According to LDA, Hg2Ga3AlIn2 [Immm] has an energy of formation of 0.06 eV/atom.

At the PBEsol level, rhombohedral KHI2 [R-3m, No. 166] shows an energy of formation of -0.88 eV/atom.

According to r²SCAN+rVV10, SnS2O8 [C2/m] (at 2 GPa) has a mean electron mass of 0.69 m_e.

According to WC, rhombohedral Ca2HfBiO6 [R3, No. 146] (+3% strain along [1-100], no Poisson relaxation) has a density of states within about 0.2 eV of the Fermi level of 0.382 states/eV per atom.

At the r²SCAN level, tetragonal Rh3IrAl4 [P4/mmm, No. 123] (under biaxial strain of -1% in the (110) plane) shows a strain normal to the (110) plane of 0.736 %.

At the PBEsol level, tetragonal Ba4SbTe2I [I4/mmm, No. 139] (remark: without LO-TO splitting) shows a top optical phonon of 121 cm-1.

At the rVV10 level, monoclinic OsS2Cl12 [C2/m, No. 12] shows a lowest optical phonon at the zone centre (negative if imaginary) of 32.25 cm⁻¹.

At the PBEsol level, hexagonal Ba5Ga5Sn [P-6m2, No. 187] (+2.4% (0001) biaxial strain, out-of-plane dimension fixed) shows a density of states within about 0.4 eV of the Fermi level of 0.429 states/eV per atom, an energy relative to the unstrained cell of 7.136 meV/atom and a mean in-plane stress, positive in tension of 1.642 GPa.

At the PBEsol level, orthorhombic Pd5AuCu8 [Amm2, No. 38] (pressure: 10 GPa) shows a volume of 12.3 Å³/atom.

According to r²SCAN, V2Co3Pt [C2] (remark: doubtful) has a calculated band gap of 0.00 eV.

At the rVV10 level, MnFe4Co2Pt [I4/mmm] (remark: without LO-TO splitting) shows a top optical phonon of 303 cm-1.

According to PBEsol, tetragonal TiAg2Al [P4/mmm, No. 123] (same cell size and shape as TiCu2Al) (remark: without LO-TO splitting) has a top optical phonon of 362 cm-1.

At the r²SCAN level, cubic ZrMo3 [Fm-3m, No. 225] (same cell size and shape as TiMo3) shows a bulk modulus of 285 GPa.

According to PBEsol, tetragonal Ca2Au4GaGe3 [P-4m2, No. 115] (pressure: 8 GPa) has a volume of 18.5 Å³/atom.

At the PET-OMat-S (machine-learned potential) level, tetragonal CaYFe2O5 [P4/mmm, No. 123] shows a volume of 12.6 Å³/atom.

According to PBEsol, tetragonal Cu2AlIn5P4S4 [I-42m, No. 121] (remark: doubtful: the gap is so narrow that the bands may be inverted) has a mean electron mass of 0.06 m_e.

At the PBEsol+DMFT level, rhombohedral Fe4CoSn2 [R-3m, No. 166] shows a largest lasting moment of a d shell in the paramagnet of 2.145 μB and a largest instantaneous moment of a d shell of 2.490 μB.

According to PBEsol, orthorhombic CoGaGe [Pnma, No. 62] (under biaxial strain of -0.75% in the (001) plane) has a volume of 14.3 Å³/atom.

At the LDA level, triclinic Pb2CdSnTe4 [P-1, No. 2] (remark: doubtful) shows a density of states within about 0.4 eV of the Fermi level of 0.198 states/eV per atom.

According to r²SCAN+D3(BJ), trigonal GaAs5Se6Te3 [P3m1, No. 156] (under biaxial strain of -3% in the (0001) plane) has a lattice constant a of 3.742 Å, a lattice constant c of 29.12 Å, a density of 6.117 g/cm³, a mean distance to the nearest neighbour of 2.653 Å, a shortest distance from Te to its first shell of neighbours of 2.910 Å and a longest distance from Te to its first shell of neighbours of 2.922 Å.

According to HSE06, tetragonal YSc2Al2N5 [I4/mmm, No. 139] has a calculated band gap of 1.10 eV.

According to CAM-B3LYP, trigonal CuCoRhF6 [P312, No. 149] (moments aligned ↑↑↓) has a largest spin moment on one atom of 2.766 μB.

At the HSEsol level, monoclinic Ga4AlBN4Sb2 [Cm, No. 8] shows a density of states within about 0.4 eV of the Fermi level of 0.112 states/eV per atom.

At the PET-OMAD-S (machine-learned potential) level, tetragonal Ir4Rh4Zn4Al3Ga [P-42m, No. 111] shows a bulk modulus of 208 GPa.

Measurements on Si0.5Ge0.5 (alloy, amorphous) find an optical gap of 1.43 eV (film, hydrogenated a-Si,Ge:H, about 50 at.% Ge, magnetron sputtered, Tauc plot). At the evGW0@r²SCAN level, SiGe [P-6m2] shows a calculated band gap of 1.02 eV.

According to PBEsol+DMFT, Fe5Co2Ni [Cmm2] (+2% uniaxial strain along [100]) has a largest lasting moment of a d shell in the paramagnet of 1.902 μB and a largest instantaneous moment of a d shell of 2.402 μB.

According to PET-OMat-S (machine-learned potential), tetragonal Tm2PdPtP2 [P-4m2, No. 115] has an energy of formation of -1.07 eV/atom.

According to PBEsol+DMFT, tetragonal Sc3CoPt2 [P4/mmm, No. 123] (under biaxial strain of -0.75% in the (001) plane) has a calculated band gap of 0.00 eV.

At the rev-vdW-DF2 level, hexagonal Fe2Cu3Ge [P6_3/mmc, No. 194] (remark: doubtful: it includes the strain energy of another functional's geometry) shows an energy of formation of 0.18 eV/atom.

At the PBEsol level, monoclinic Mg2SnZnO4 [P2/m, No. 10] (pressure: 8 GPa) shows a mean electron mass of 0.44 m_e.

At the HISS level, monoclinic TiV6Mn2 [C2/m, No. 12] shows a calculated band gap of 0.00 eV.

At the r²SCAN level, monoclinic In3Ga5As7Sb [Pm, No. 6] (remark: doubtful) shows an extinction coefficient at 589 nm of 0.940.